* ordered Sn₀.₅Ge₀.₅O₂ (I-4m2, #119): DFT-PBEsol calculated minimum direct band gap 1.837 eV
* C15 Co₂Ta, Nb_Ta center, substitution level 1/8: DFT (LDA) (remark: doubtful) net spin magnetic moment per cell 0.002 Bohr magnetons
* PbSnSi₂Ge₄ (I-4, #82): DFT-PBE (remark: doubtful: it includes the strain energy of another functional's geometry) formation energy per atom 0.11 eV atom⁻¹
* ordered Mg₀.₅Cd₀.₅Cl₂ (C2/m, #12): PBE+D3(BJ) (remark: without LO-TO splitting) maximum zone-center phonon frequency (no LO-TO splitting) 297 cm-1
* AgAuI₂(11-20) (R3m, #160), film thickness 9.1 Å: DFT-PBEsol (remark: doubtful: the cells may differ in a second way, such as a distortion that only some of them made, so their differences needn't come from the stated change) valence band maximum below the vacuum level 5.69 eV
* Au₂Ta₅Zr (P-4m2, #115): PET-MAD-S 1.6 (machine-learned potential) bulk elastic modulus 156 GPa
* ordered Zr₀.₅Ti₀.₅C (P4/mmm, #123), Zr_Ti⁰ center, calculated in a cell of 32 atoms: DFT-PBE average outward displacement of the defect's nearest neighbors 0.056 angstrom, largest host-atom relaxation distance 0.057 angstrom
* Nb₃As₃I₂Br (Cm, #8): DFT (r2SCAN) (remark: doubtful: it includes the strain energy of another functional's geometry) ΔE_mix vs. Cm NbAsI and Cm NbAsBr 7.723 meV per atom
* CdPbTe₂ (R3m, #160): PBE0@PBE calculated minimum direct band gap 1.438 eV
* MoP (P63/mmc), S substituting for P, 6.25% S: DFT-PBEsol DOS near E_F (about ±0.4 eV) 0.422 states/eV per atom
* ordered LiCl₀.₆Br₀.₄(11-20) (R-3m, #166), film thickness 3.6 Å: hybrid DFT (HSE06) calculated VBM–CBM gap 5.93 eV
* Zn4ZrP2As2 (P4/mmm): SevenNet-0 (machine-learned potential) elastic constant C44 16.58 GPa
* ordered ZnSe₀.₈Te₀.₂(11-20) (R3m, #160), film thickness 4.0 Å: DFT (LDA) electron affinity χ 3.48 eV
* Si11C (Cm), neutral Si vacancy (site 2 of 11), 36-atom cell, Si-rich: DFT (r2SCAN) energy of formation 3.09 eV
* Si₂CGe(11-20) (P3m1, #156), film thickness 3.4 Å: DFT-PBE DOS near E_F (about ±0.2 eV) 0.122 states/eV per atom
* ordered Hf₀.₅Zr₀.₅N (P4/nmm, #129), Sn_Hf center (site 1 of 2), 25% Sn-doped: DFT (LDA) DOS near E_F (about ±0.4 eV) 0.269 states/eV per atom
* ordered Cd₀.₂₅Zn₀.₇₅S₀.₇₅Se₀.₂₅ (Cm, #8), P_S center (site 2 of 6), 16.7% P-doped: DFT-PBE calculated maximum bandgap in the neighbourhood of the Fermi energy 0.808 eV, calculated electronic gap between occupied and empty levels 0.000 eV
* willemite-II Si₃N₄, O_N center, substitution level 1/16: mBJ (remark: doubtful) net spin magnetic moment per cell 0.250 Bohr magnetons, maximum atom-resolved spin moment 0.017 Bohr magnetons
* ordered Hf₀.₅Zr₀.₅O₂(010) (P2₁/m, #11), film thickness 5.4 Å: HSE06@PBE calculated minimum direct band gap 5.000 eV
* AuPt (P4/mmm, #123): DFT (LDA) bulk elastic modulus 236 GPa
* fcc NiH(001), film thickness 7.4 Å: DFT-PBE E_surf 1.23 J m-2
* Ge (P43212), (001) surface, 5.4 Å film, hydrogen-capped: DFT (r2SCAN) electron affinity χ 3.34 eV
* ordered Al₀.₂₅Ga₀.₇₅Sb₀.₇₅As₀.₂₅ (Amm2, #38): DFT-PBE V/N 28.5 Å^3/atom
* Al₉Fe₂Ba (P6/mmm, #191), Alᵢ⁰ center, 24-atom host supercell, chemical potentials taken from the elemental phases: revTPSS (remark: doubtful: it includes the strain energy of another functional's geometry) energy of formation 1.31 eV